SrCoPdGa (No. 11), m/n superlattice, m = 2, n = 2; r²SCAN; mean atomic volume: 21 Å^3/atom
C15 LaAl₂; r²SCAN; electronic density of states near the Fermi level (within about 0.4 eV): 0.523 states/eV per atom; arithmetic mean of the Voigt and Reuss shear moduli: 49.52 GPa; isotropic Young's modulus in the Voigt–Reuss–Hill (VRH) scheme: 120.4 GPa; C11: 148.0 GPa; C12: 31.92 GPa; C44: 44.54 GPa [measured: C11 144 GPa]